DFT results

## orthorhombic Sc2HgN (Cmcm)
r2SCAN results
degree of cancellation of the positive thermal expansivity contribution by negative-γ phonon modes at T = 300 K (r2SCAN meta-GGA): 0.00 %
r2SCAN full-QHA average linear CTE at 300 K: 11.4 ×10⁻⁶ K⁻¹

## orthorhombic Sc2Si3 (Fdd2)
r2SCAN, from the Fermi surface results
⟨ħω_p⟩: 2.94 eV